DFT results

r²SCAN+rVV10//rev-vdW-DF2 run on gaseous WOCl4 in the saturated vapor over solid WOCl4, chain structure, space group I4, 1 formula unit per primitive cell (remark: the same calculation in rev-vdW-DF2 missed its lab check on differences between like compounds; melting and decomposition are ignored) finished: mole fraction at the temperature giving a vapor pressure of 1 Torr = 1
r²SCAN+rVV10 run on hydroxylated monoclinic HfO2(-111), with 2.3 terminal OH and 2.3 bridging OH per nm², reaction O-H* + MoOCl4 → O-MoOCl3* + HCl (first ligand exchange), 1.31 nm² cell finished: TS distance between the H and Cl atoms that become bonded = 1.64 Å, TS distance between the Mo and O atoms that become bonded = 1.89 Å, TS bond length of the O–H bond that is cleaved = 1.11 Å, TS bond length of the Mo–Cl bond that is cleaved = 2.99 Å, lower limit of the transition-state imaginary frequency = 325 cm-1
LAK on r²SCAN geometries run on amorphous InGaZnO4 of low density (5.53 g/cm³), O atom (bonded to 3 In and 1 Zn; 3.47 Å from the defect) at interstitial H (charge -1; as a hydroxyl; nearest metals Zn at 2.4 Å, Zn at 2.6 Å, In at 2.8 Å, Zn at 3.2 Å and In at 3.3 Å) (remark: such values missed their lab check; a learned potential made the glass; metals trap two of the electrons, and in HSE06 such forms are almost never as stable as charge +1) finished: ¹⁷O quadrupolar coupling constant C_Q = -1.59 MHz
r²SCAN+rVV10 run on a-Si3N4 with 4.3 NH2/nm² and 4.3 NH/nm², reaction [C5H9O2]* + MoCl5 → Cl* + [C5H9O2]MoCl4 at a full inhibitor layer of pivalic acid (bound by tBuCOOH + NH2* → C5H9O2* + NH3; 3.4 per nm²), less one molecule per cell,, 1.16 nm² surface unit cell (remark: one patch of a glass that a learned potential made; the slab has a lower form) finished: reacting Mo-O distance at the transition state = 2.50 Å, reacting Cl-Si distance at the transition state = 2.53 Å, reacting Mo-Cl distance at the transition state = 2.45 Å, reacting O-Si distance at the transition state = 2.11 Å
HSE06-D3(BJ)//r²SCAN+rVV10 run on 2×2 Al adatom structure of clean AlN(0001), reaction C3H8(g) → CH(CH3)2* + H* (dissociative adsorption; CH(CH3)2 goes to the Al rest atom and H to the Al adatom) at an adatom and the nearest rest atom (bare Al and bare Al), surface cell area 1.00 nm² (remark: not checked against measurements) finished: adsorption energy before reaction (negative if bound) = -0.36 eV, overall reaction energy, from the separated reactants to the product = -0.69 eV, energy of the product at the best site found, relative to the separated reactants = -0.86 eV
transition-state theory on optB88-vdW//r²SCAN+rVV10 run on bare TiN(100) surface, WF6 adsorbed on a full inhibitor layer of aniline (bound by aniline → C6H6N* + ½ H2; 4.5 per nm²), less one molecule per cell,, surface cell area 1.78 nm², p = 10 Pa (remark: not checked against measurements; it binds more strongly between the inhibitors; the adsorbed precursor is ionized, so this holds only at about one per cell; with estimated vibrations) finished: log10 θ_eq of the intact molecule at 400 °C, neglecting reactions = -6.4
PBE0-D3(BJ)//ωB97X-D3(BJ) run on dissociative electron attachment to gas-phase ZrOCl2 yielding ZrOCl⁻ + Cl (remark: not checked against measurements) finished: thermodynamic threshold energy at 0 K = 3.52 eV
rev-vdW-DF2 run on surface reaction CH4_ads → CH3_ads + H_ads on NiAl(110), Al/Ni termination (remark: this method missed its lab check) finished: forward activation barrier from the adsorbed reactant = 1.36 eV, E_TS relative to the gas-phase reactant = 1.25 eV
r²SCAN+rVV10 run on amorphous organosilicate dielectric (SiCOH) averaging 0.33 methyl groups per silicon atom (simulated as Si30C10O55H30), one NH3 molecule, most stable site in a single supercell, center 2.22 Å from the nearest unperturbed host atom, shortest guest–host distance d(N–Si) = 2.01 Å, static (remark: the glass is a bond-switching model) finished: 7th highest harmonic frequency of the guest (host atoms fixed) = 740 cm-1, 8th highest harmonic frequency of the guest (host atoms fixed) = 730 cm-1, 9th highest harmonic frequency of the guest (host atoms fixed) = 410 cm-1, 10th highest harmonic frequency of the guest (host atoms fixed) = 250 cm-1, 11th highest harmonic frequency of the guest (host atoms fixed) = 220 cm-1, 12th highest harmonic frequency of the guest (host atoms fixed) = 200 cm-1
r²SCAN+rVV10 run on HfCp(NMe2)3 adsorbed on amorphous Si2N2O with 1.7 NH2, 3.4 OH and 3.4 NH per nm², not dissociated, surface concentration 0.85E14 cm-2 (remark: one small patch, and a learned potential made the glass; the surface is metastable, as it has a lower form) finished: surface preparation energy (distortion to the adsorption geometry) = 0.03 eV, ΔE_def of the adsorbate = 0.07 eV, interaction energy (E_int) of the distorted fragments, adsorbate and surface = -1.05 eV, nonlocal correlation contribution to the adsorption energy (dispersion) = -0.66 eV
DFT (PBEsol) run on single Cu adatom on the Cu(100) surface (remark: the same calculation in r2SCAN+rVV10 missed its lab check on barriers) finished: lowest hopping diffusion barrier = 0.630 eV, activation energy for adatom exchange with a surface atom = 0.918 eV
CCSD(T)//ωB97X-D3(BJ) run on gas-phase dissociative ionization e⁻ + MgH(NEtMe) → MgH⁺ + NEtMe + 2 e⁻ (remark: not checked against measurements) finished: thermodynamic threshold energy at 0 K = 10.01 eV
DFT (PBEsol) run on Si(100)-(2×1):H,OH (one of each per dimer, OH at the same end of every dimer in a row), band of the rock of CH3 bonded to Si (mixed with the antisymmetric Si-C stretch of CH3 bonded to Si; the 2nd highest in wavenumber of 3 such; 2 modes per cell) at the reacting site after the step O-H* + SiMe3(NMe2) → O-SiMe3* + HNMe2, 1.2 nm² supercell (remark: the product may have lower forms) finished: intensity-weighted average harmonic wavenumber = 736 cm-1
optB88-vdW//rev-vdW-DF2 run on the reaction Mo(NH2)Br* → Mo(NH)Br* + H* on Mo/N-terminated β-Mo2N(001) (remark: the same calculation in rev-vdW-DF2 missed its lab check; the program warned about an electronic state) finished: forward activation barrier from the adsorbed reactant = 1.26 eV
RPBE//rev-vdW-DF2 run on CC(O)CCO(a) → 2 CCO(a) over Mo(321) (remark: not checked against measurements) finished: ΔE of reaction with adsorbates at infinite separation = -0.49 eV
r²SCAN+rVV10 run on bare Ru(0001) surface, (cyclopentadienyl)tris(dimethylamido)hafnium adsorbed on a full inhibitor layer of pyridine (bound by pyridine → pyridine*; 2.5 per nm²), less one molecule per cell,, 1.57 nm² surface unit cell (remark: not checked against measurements) finished: energy of molecular adsorption, with negative values meaning bound = -1.98 eV
DFT (r2SCAN) run on 4H-CSi (space group P63mc, no. 186), O at an interstitial site next to H at an interstitial site, 4H structure, net charge -1 (remark: such values missed their lab check) finished: defect-induced change in the 1s binding energy of one carbon atom 1.7 Å from the center of the defect (initial-state model, relative to the perfect crystal) = -1.09 eV, initial-state C 1s core-level binding-energy shift relative to the perfect crystal, averaged over 2 atoms 2.0 Å from the defect center = -0.81 eV, defect-induced change in the 1s binding energy of one carbon atom 2.9 Å from the center of the defect (initial-state model, relative to the perfect crystal) = 0.42 eV, initial-state C 1s core-level binding-energy shift relative to the perfect crystal, averaged over 2 atoms 3.2 Å from the defect center = -0.41 eV, defect-induced change in the 1s binding energy of one carbon atom 3.4 Å from the center of the defect (initial-state model, relative to the perfect crystal) = -0.59 eV, defect-induced change in the 1s binding energy of one carbon atom 4.5 Å from the center of the defect (initial-state model, relative to the perfect crystal) = -0.51 eV
DFT (r2SCAN) run on amorphous In-Ga-Zn-O (In:Ga:Zn = 5:1:6), H atom (neighbours Zn at 1.75 Å (which has 3 O), Zn at 1.89 Å (3 O); nearest O at 2.49 and 2.60 Å; H at 1.96 Å) with the most spin in its sphere at an O vacancy holding two H (charge +1; as two H on metals; the missing O was bonded to 4 Zn; nearest metals Zn at 1.8 Å, Zn at 1.9 Å, Zn at 1.9 Å, Zn at 2.1 Å and Ga at 3.5 Å) (remark: a learned potential made the glass; the structure isn't a minimum in HSE06; this form is never the stable one in HSE06) finished: A_iso(¹H) = 686 MHz, A_min(¹H) (hyperfine principal value of smallest magnitude) = 684 MHz, ¹H hyperfine interaction along the principal axis of second-strongest coupling = 685 MHz, largest-magnitude principal value of the ¹H hyperfine tensor = 690 MHz
HSE06-D3//r²SCAN+rVV10 run on NMe3 adsorbed on Si0.5Ge0.5(100)-(2×1), with one H on each dimer atom, coverage 0.82 per nm², intact (remark: not checked against measurements; one random arrangement of the alloy) finished: adsorption energy, defined as E(adsorbate/surface) − E(surface) − E(free adsorbate) = -0.34 eV
PBE0-D3(BJ) on r²SCAN+rVV10 geometries run on Hf2Si2O5N2 glass, reaction Si-O + HF → Si-F + H-O of one molecule with one Si-O bond, one bond chosen for a low TS, 1.62 Å long, coordination 3 O + 1 N at the attacked Si and 2 Si at the leaving O, angle at that O 132° (remark: a learned potential made the glass; the molecule splits at another bond first; the attacked bond doesn't fully break) finished: theoretical cell bandgap at the Γ point after the reaction = 5.13 eV
r²SCAN+rVV10 with HSE06 band edges run on 3R-MoS2 (space group R3m), Sb on Mo's site (remark: this method missed its lab check) finished: max. stable charge state q = 0.00 e, lower limit of the stable charge states = -1 e
RPBE//r²SCAN+rVV10 run on chlorine-passivated silicon (001) surface with 2×1 periodicity, neutral Sn atom on Si's site, surface cell area 2.36 nm² (remark: r2SCAN+rVV10 missed its lab check) finished: surface-layer segregation energy, referenced to the ninth layer, negative if favourable = -0.15 eV, layer-9-to-layer-2 segregation energy, negative values favour segregation = -0.09 eV, segregation energy to the 3rd atomic layer from the 9th, between the dimer rows (negative = energetically favored) = -0.20 eV, segregation energy to the 3rd atomic layer from the 9th, under a dimer row (negative = energetically favored) = 0.05 eV, fourth-layer segregation energy between the dimer rows, referenced to the ninth layer, negative if favourable = -0.18 eV, segregation energy from the ninth to the fourth atomic layer (under a dimer row), negative if favourable = 0.12 eV
DFT (r2SCAN) run on Al2Cu (space group I4/mcm, no. 140), free-standing (101) nanofilm (thickness 3 nm), 48 atomic planes, both surfaces ending in Al 0.34 Å above the adjacent Cu plane as cut, current in the [1-1-1] direction at 300 K, from atomic-sphere projections finished: G_layer/G_total (ballistic, layer 19 from the top, Al) = 1.4 %, G_layer/G_total (ballistic, layer 20 from the top, Cu) = 3.5 %, G_layer/G_total (ballistic, layer 21 from the top, Al) = 1.5 %, G_layer/G_total (ballistic, layer 22 from the top, Al) = 1.5 %, G_layer/G_total (ballistic, layer 23 from the top, Cu) = 3.6 %, G_layer/G_total (ballistic, layer 24 from the top, Al) = 1.5 %
DFT (r2SCAN) run on Si dangling bond back-bonded to one Ge, one O and one Si near the interface of HfO2/SiO2 on Si0.75Ge0.25(001) pseudomorphically strained to Si, 0.6 Å below interface 1 on the Si0.75Ge0.25 side, top SiO2/Si0.75Ge0.25(001) interface (remark: one site in one model; one charge is only metastable; the same calculation in HSE06 failed its lab check on Si and SiC) finished: defect transition level (0/-1) above E_V of Si0.75Ge0.25 = 0.88 eV